| formula | symmetry | system | method | remark | result |
|---|---|---|---|---|---|
| monoclinic ZrO2 | P21/c | Sr on Zr's site next to Ta on Zr's site | r2SCAN meta-GGA | - | charge-state transition level (2-/1-) referenced to the VBM 4.18 eV |
| CaSe2Sr | P4/nmm | Ca_i | r2SCAN+rVV10 with HSE06 band edges | further charges may be stable | charge-state transition level (1+/2+) referenced to the VBM 2.93 eV; charge-state transition level (1+/2+) under the CBM 0.06 eV |
| Cu2HgSe2SiTe2 | C2 | Mg_Cu | r2SCAN+rVV10 with HSE06 band edges | - | charge-state transition level (0/1+) referenced to the VBM 0.83 eV; charge-state transition level (0/1+) under the CBM 0.01 eV |
| Cu2CdGeTe3S | Cm | Cd vacancy | DD-RSH-CAM | - | charge-state transition level (1-/0) referenced to the VBM 0.03 eV; charge-state transition level (1-/0) under the CBM 0.87 eV; charge-state transition level (2-/1-) referenced to the VBM 0.11 eV; charge-state transition level (2-/1-) under the CBM 0.79 eV |
| rutile (O2Ti) | - | Mg_Ti–Al_Ti complex | HSE06 hybrid DFT | sensitive to the host's soft mode; the host may rearrange around Al_Ti–Mg_Ti(+1) | charge-state transition level (0/1+) referenced to the VBM 0.31 eV; charge-state transition level (0/1+) under the CBM 3.07 eV |
| α-quartz GeO2 | P3121 | Al on Ge's site next to N on O's site | PBE0 | Al_Ge–N_O(+2) has rearranged away from the named sites; the host may rearrange around Al_Ge–N_O(+2) | charge-state transition level (1+/2+) referenced to the VBM 1.71 eV |
| BeHg2Te3 | Cmc21 | Li_Be | r2SCAN+rVV10 with HSE06 band edges | - | charge-state transition level (1-/0) referenced to the VBM 0.02 eV; charge-state transition level (1-/0) under the CBM 1.20 eV |
| Au2O3 | Fdd2 | V_O, site 8a at 0 0 0.06 | HSE06 hybrid DFT | - | charge-state transition level (1-/0) referenced to the VBM 1.83 eV; charge-state transition level (1-/0) under the CBM 0.68 eV |
| AgNa3O2 | Ibam | C_O | r2SCAN with HSE06 band edges | - | charge-state transition level (0/1+) referenced to the VBM 1.02 eV; charge-state transition level (0/1+) under the CBM 1.26 eV; charge-state transition level (1-/0) referenced to the VBM 1.99 eV; charge-state transition level (1-/0) under the CBM 0.29 eV |
| stibioclaudetite (AsO3Sb) | P21/c | Ge_As | HSE06 hybrid DFT | - | charge-state transition level (1-/1+) referenced to the VBM 1.97 eV; charge-state transition level (1-/1+) under the CBM 2.53 eV |
| InGaZnO4 | P2/m | F on O's site next to N on O's site, an ordered alloy | HSE06 hybrid DFT | F_O–N_O(+4) may not be converged | charge-state transition level (3+/4+) referenced to the VBM 0.19 eV; charge-state transition level (3+/4+) under the CBM 2.79 eV |
| Mg3ZnTe4 | P-43m | interstitial H | r2SCAN+rVV10 with HSE06 band edges | - | charge-state transition level (1-/1+) referenced to the VBM 1.30 eV; charge-state transition level (1-/1+) under the CBM 1.52 eV |
| θ-Al2O3 | - | V_O, site 4i at 0.16 0 0.61 | r2SCAN with HSE06 band edges | further charges may be stable | charge-state transition level (0/2+) referenced to the VBM 3.48 eV; charge-state transition level (0/2+) under the CBM 3.09 eV |
| CdS2Zn | Pmc21 | N_S, site 2b at 0.5 0.35 0.85 | r2SCAN with HSE06 band edges | - | charge-state transition level (1-/0) referenced to the VBM 0.71 eV; charge-state transition level (1-/0) under the CBM 1.91 eV |
| BiO6SbSn | P312 | Sn_Sb | HSE06 hybrid DFT | - | charge-state transition level (1-/0) referenced to the VBM 0.02 eV; charge-state transition level (1-/0) under the CBM 3.43 eV |
| chalcopyrite MgP2Si | I-42d | H_i | r2SCAN with HSE06 band edges | - | charge-state transition level (1-/1+) referenced to the VBM 1.55 eV; charge-state transition level (1-/1+) under the CBM 0.45 eV |
| BaO8PdS2 | C2/m | Cl_O, site 4i at 0.36 0 0.03 | HSE06 hybrid DFT | - | charge-state transition level (1-/1+) referenced to the VBM 2.22 eV; charge-state transition level (1-/1+) under the CBM 1.10 eV |
| Er2Ge2O7 | P41212 | Ge on Er's site | HSE06 hybrid DFT | 4f levels left out | charge-state transition level (1-/1+) referenced to the VBM 3.38 eV; charge-state transition level (1-/1+) under the CBM 2.39 eV |
| K2Zn(H2P2O7)2·2H2O | P-1 | V_O, site 2i at 0.05 0.21 0.77 | r2SCAN with HSE06 band edges | further charges may be stable | charge-state transition level (0/2+) referenced to the VBM 2.78 eV; charge-state transition level (0/2+) under the CBM 4.35 eV |
| Te2SO7 | Pmn21 | C on O's site, site 2a at 0 0.36 0.22 | r2SCAN+rVV10 with HSE06 band edges | The perfect crystal gains by a distortion that a defect or a carrier set off in another calculation, so it is probably unstable at 0 K, and these numbers are for the undistorted form | charge-state transition level (1+/2+) referenced to the VBM 2.05 eV; charge-state transition level (1+/2+) under the CBM 2.40 eV; charge-state transition level (0/1+) referenced to the VBM 2.11 eV; charge-state transition level (0/1+) under the CBM 2.34 eV; charge-state transition level (1-/0) referenced to the VBM 2.18 eV; charge-state transition level (1-/0) under the CBM 2.27 eV |
| CuAu-ordered GaInP2 | - | Cr_Ga | r2SCAN with HSE06 band edges | - | charge-state transition level (0/1+) referenced to the VBM 0.31 eV; charge-state transition level (0/1+) under the CBM 1.44 eV; charge-state transition level (1-/0) referenced to the VBM 0.96 eV; charge-state transition level (1-/0) under the CBM 0.79 eV |
| FOY | Pnma | F_i | HSE06 hybrid DFT | further charges may be stable | charge-state transition level (1-/0) referenced to the VBM 0.68 eV; charge-state transition level (1-/0) under the CBM 5.97 eV |
| Hg2(AsO4)F | C2/c | Mo on As's site | r2SCAN with HSE06 band edges | - | charge-state transition level (0/1+) referenced to the VBM 2.18 eV; charge-state transition level (0/1+) under the CBM 0.03 eV |
| GaSb | - | H_i–Te_Sb complex | r2SCAN meta-GGA | the host may rearrange around Te_Sb–H_i(0); at or just beyond a band edge in HSE06 | charge-state transition level (0/2+) referenced to the VBM -0.19 eV |
| AgInTeSe | Cc | Te vacancy | DD-RSH-CAM | - | charge-state transition level (0/2+) referenced to the VBM 0.35 eV; charge-state transition level (0/2+) under the CBM 0.87 eV |
| Ga2GeMgN4 | I-42m | Ce_Mg | HSE06 hybrid DFT | further charges may be stable | charge-state transition level (1+/2+) referenced to the VBM 1.25 eV; charge-state transition level (1+/2+) under the CBM 2.18 eV |
| Ag2SnTeSe2 | Cmc21 | F on Te's site | HSE06 hybrid DFT | - | charge-state transition level (1-/1+) referenced to the VBM 0.34 eV; charge-state transition level (1-/1+) under the CBM 0.40 eV |
| HgMgTe2 | I-42d | La_Hg | HSE06 hybrid DFT | - | charge-state transition level (0/1+) referenced to the VBM 1.62 eV; charge-state transition level (0/1+) under the CBM 0.01 eV |
| 4H-SiC | P63mc | C vacancy | HSE06 hybrid DFT | - | charge-state transition level (1+/2+) referenced to the VBM 1.66 eV; charge-state transition level (1+/2+) under the CBM 1.48 eV; charge-state transition level (0/1+) referenced to the VBM 1.75 eV; charge-state transition level (0/1+) under the CBM 1.39 eV; charge-state transition level (1-/0) referenced to the VBM 2.72 eV; charge-state transition level (1-/0) under the CBM 0.42 eV |
| GaN | - | Si_Ga–C_Ga complex | HSE06 hybrid DFT | at or just beyond a band edge in HSE06 | charge-state transition level (0/1+) referenced to the VBM 3.27 eV; charge-state transition level (0/1+) under the CBM -0.07 eV |
| arsenopyrite-type RuSbTe | P21/c | F_Te | r2SCAN with HSE06 band edges | further charges may be stable | charge-state transition level (1-/1+) referenced to the VBM 0.49 eV; charge-state transition level (1-/1+) under the CBM 0.57 eV |
| monoclinic HfO2 | P21/c | Ar_i | r2SCAN with HSE06 band edges | - | charge-state transition level (0/2+) referenced to the VBM 1.49 eV; charge-state transition level (0/2+) under the CBM 4.20 eV; charge-state transition level (1-/0) referenced to the VBM 5.28 eV; charge-state transition level (1-/0) under the CBM 0.41 eV |